vdW-DF2 predicts that a neutral In vacancy (site 1 of 4) in RhIn5 (Pmma) (24-atom cell, Rh-rich) (remark: doubtful: it includes the strain energy of another functional's geometry) has a formation energy E_f of -0.54 eV. HSE gives a neutral missing Hf atom (next to 8 Ru) in Hf3Ru2Ir (P4/mmm, #123) (supercell of 24 atoms) a near-Fermi-level density of states (DOS, window half-width ≈ 0.4 eV) of 0.208 states/eV per atom. r2SCAN+SOC predicts that Li2SrAsH (100) (Cmcm, #63) (6.3 Å thick film) has an E_vac − E_VBM of 4.00 eV. r²SCAN gives Ta3Ge2 (100) (P4/mbm, #127) (6.8 Å thick film) a work function Φ of 4.49 eV. r²SCAN gives a neutral Zn vacancy in Ag9Zn2Ga (P4/mmm) (24-atom cell) a near-Fermi-level density of states (DOS, window half-width ≈ 0.4 eV) of 0.285 states/eV per atom. vdW-DF2 predicts that γ-H4NBr (P4/nmm, #129) has a GH of 8.36 GPa, a Hill-averaged Young's modulus of 21.20 GPa, a second-order elastic constant C11 of 26.46 GPa, a second-order elastic constant C12 of 16.48 GPa, a second-order elastic constant C13 of 6.48 GPa and a second-order elastic constant C33 of 26.63 GPa. r2SCAN+D3(BJ) predicts that an Al-for-Ti substitution in TiSnS4 (P-3m1, #164) (25% Al substitution) has a lattice parameter a of 3.556 Å, a lattice constant c of 22.97 Å, an average bond length at the dopant site (6 nearest neighbors) of 2.400 Å and a volume change per atom of -0.829 %. HSEsol gives Y2AuZn (P4/mmm) a near-Fermi-level density of states (DOS, window half-width ≈ 0.4 eV) of 0.495 states/eV per atom.